When the reaction [Ge(C$_6$H$_4$O$_2$)(OH)$_3$]⁻ + C$_6$H$_6$O$_2$ ⇌ [Ge(C$_6$H$_4$O$_2$)$_2$(OH)(H$_2$O)]⁻ + H$_2$O in aqueous solution (ligand, in any protonation state: catecholate) is calculated with LC-ωPBE-D3(BJ)/SMD//B3LYP-D4 with no outer waters (remark: not checked against measurements, and ωB97M-V/SMD's mean absolute error on binding constants is 9.3 log units), the log K at 25 °C is 0.8. We ran PBE0-D3(BJ)/SMD//B3LYP-D4 with 12 explicit outer waters on the reaction of [TeO(OH)$_5$]⁻ with C$_4$H$_6$O$_6$ in water to give [Te(C$_4$H$_3$O$_6$)(OH)$_4$]⁻ and 2 H$_2$O (ligand, in any protonation state: L-tartrate) (remark: not checked against measurements, and ωB97M-V/SMD's mean absolute error on binding constants is 2.5 log units) and found that its log K at 25 °C is 7.3. When the complexation of aqueous [CrO$_2$(OH)$_2$] by C$_4$H$_6$O$_6$ to form [CrO$_2$(C$_4$H$_5$O$_6$)(OH)] with loss of H$_2$O (ligand, in any protonation state: L-tartrate) is calculated with ωB97M-V/SMD//B3LYP-D4 with 12 explicit outer waters plus a DLPNO-CCSD(T) correction found without them (remark: not checked against measurements, and ωB97M-V/SMD's mean absolute error on binding constants is 2.5 log units; a large T1 diagnostic; a species often fell apart among outer waters), the log K at 25 °C is 2.9. When the ligand-exchange equilibrium [Hf(OH)$_2$(H$_2$O)$_6$]²⁺ + C$_6$H$_5$NO$_2$ ⇌ [Hf(C$_6$H$_4$NO$_2$)(OH)(H$_2$O)$_5$]²⁺ + 2 H$_2$O in water (ligand, in any protonation state: picolinate) is calculated with ωB97M-V/SMD//B3LYP-D4 with 12 explicit outer waters (remark: not checked against measurements, and ωB97M-V/SMD's mean absolute error on binding constants is 2.5 log units), the log K at 25 °C is 6.8 and the Δ$_r$G° at 25 °C is -38.6 kJ/mol. When the ligand-exchange equilibrium [Hf(OH)$_2$(H$_2$O)$_6$]²⁺ + C$_9$H$_7$NO ⇌ [Hf(C$_9$H$_6$NO)(OH)(H$_2$O)$_5$]²⁺ + 2 H$_2$O in water (ligand, in any protonation state: 8-hydroxyquinolinate) is calculated with r²SCAN-D4/SMD//B3LYP-D4 with no outer waters (remark: not checked against measurements, and ωB97M-V/SMD's mean absolute error on binding constants is 9.3 log units), the log K at 25 °C is 6.4. We ran PBE0-D3(BJ)/SMD//B3LYP-D4 with no outer waters on the aqueous equilibrium [Ge(OH)6]²⁻ + C3H6O3 ⇌ [Ge(C3H4O3)(OH)4]²⁻ + 2 H2O (ligand, in any protonation state: L-lactate) (remark: not checked against measurements, and ωB97M-V/SMD's mean absolute error on binding constants is 9.3 log units) and found that its log K at 25 °C is 14.8. We ran r²SCAN-D4/SMD//B3LYP-D4 with 12 explicit outer waters on the reaction [TeO(C$_2$H$_3$O$_2$)(OH)$_4$]⁻ + C$_2$H$_4$O$_2$ ⇌ [TeO(C$_2$H$_3$O$_2$)$_2$(OH)$_3$]⁻ + H$_2$O in aqueous solution (ligand, in any protonation state: acetate) (remark: not checked against measurements, and ωB97M-V/SMD's mean absolute error on binding constants is 2.5 log units) and found that its log K at 25 °C is -5.1. We ran DLPNO-CCSD(T)/CBS//B3LYP-D4 plus ωB97M-V/SMD solvation with no outer waters on the reaction [NbO(O$_2$)$_2$(H$_2$O)$_2$]⁻ + H$_2$O$_2$ ⇌ [Nb(O$_2$)$_3$(H$_2$O)$_2$]⁻ + H$_2$O in aqueous solution (ligand, in any protonation state: peroxide) (remark: not checked against measurements, and ωB97M-V/SMD's mean absolute error on binding constants is 9.3 log units) and found that its log K at 25 °C is 3.7. When [Nb(SO$_4$)(OH)$_3$(H$_2$O)$_2$](aq) + HSO$_4$⁻(aq) + H⁺(aq) ⇌ [NbO(HSO$_4$)(SO$_4$)(H$_2$O)$_3$](aq) + H$_2$O (ligand, in any protonation state: sulfate) is calculated with r²SCAN-D4/SMD//B3LYP-D4 with no outer waters and a literature proton hydration energy (remark: not checked against measurements, and ωB97M-V/SMD's mean absolute error on binding constants is 9.3 log units), the log K at 25 °C is -4.5. We ran ωB97M-V/SMD//B3LYP-D4 with 12 explicit outer waters on the reaction [TaO(OH)$_4$(H$_2$O)]⁻ + C$_6$H$_6$O ⇌ [Ta(C$_6$H$_5$O)(OH)$_5$]⁻ + H$_2$O in aqueous solution (ligand, in any protonation state: phenolate) (remark: not checked against measurements, and ωB97M-V/SMD's mean absolute error on binding constants is 2.5 log units) and found that its log K at 25 °C is 3.3 and its Δ$_r$G° at 25 °C is -18.7 kJ/mol. When the complexation of aqueous [TeO(OH)$_2$(H$_2$O)$_2$] by H$_2$O$_2$ to form [Te(HO$_2$)(OH)$_3$(H$_2$O)] with loss of H$_2$O (ligand, in any protonation state: peroxide) is calculated with ωB97M-V/SMD//B3LYP-D4 with 12 explicit outer waters (remark: not checked against measurements, and ωB97M-V/SMD's mean absolute error on binding constants is 2.5 log units), the log K at 25 °C is 0.1 and the Δ$_r$G° at 25 °C is -0.4 kJ/mol. When the complexation of aqueous [Pt(OH)$_4$(H$_2$O)$_2$] by C$_2$H$_4$O$_2$ to form [Pt(C$_2$H$_3$O$_2$)(OH)$_3$(H$_2$O)$_2$] with loss of H$_2$O (ligand, in any protonation state: acetate) is calculated with ωB97M-V/SMD//B3LYP-D4 with 12 explicit outer waters (remark: not checked against measurements, and ωB97M-V/SMD's mean absolute error on binding constants is 2.5 log units), the log K at 25 °C is 5.2 and the Δ$_r$G° at 25 °C is -29.9 kJ/mol. When the ligand-exchange equilibrium [Hf(OH)$_2$(H$_2$O)$_6$]²⁺ + C$_4$H$_6$O$_5$ ⇌ [Hf(C$_4$H$_4$O$_5$)(H$_2$O)$_5$]²⁺ + 3 H$_2$O in water (ligand, in any protonation state: L-malate) is calculated with PBE0-D3(BJ)/SMD//B3LYP-D4 with 12 explicit outer waters (remark: not checked against measurements, and ωB97M-V/SMD's mean absolute error on binding constants is 2.5 log units), the log K at 25 °C is 7.7.